Compound & Symmetry & Method & Calculated density [g/cc] & Crystal binding energy relative to isolated atoms [eV per atom] & N(E$_{F}$) [per eV per atom] \\
\hline
Al$_{2}$PtSc & P4/mmm & r2SCAN meta-GGA & 7.25 & 4.98 & 0.508 \\